DFT results

Q: What does r2SCAN shifted to the HSE06 gap give for ZnTe6O13 (R-3)?
A: The direct absorption onset at α = 1 μm⁻¹ is 4.33 eV, the calculated absorption onset energy minus bandgap is 0.06 eV, the direct absorption onset at α = 10 μm⁻¹ is 4.40 eV, the direct-transition absorption coefficient α(589 nm) is 0.00 per μm and the η_max of an ideal 0.5 μm thick solar cell (direct transitions only) is 0.0 %.

Task: estimate the r2SCAN result for CaMgAu2Ga2 (P-3m1).
Answer: energy width ΔE of the hyperbolic window 0.04 eV and average interband contribution to Im(ε) in the 800–2500 nm range 18

Q: What does r2SCAN+rVV10 give for BaZrZnAs3 (P2_1/m)?
A: The wavelength at the reflectance minimum is 460 nm and the R at the reflectance dip is 31 %.

Task: estimate the r2SCAN result for TaFeRuPt (Pmmm).
Answer: formation energy from the elements -0.42 eV/atom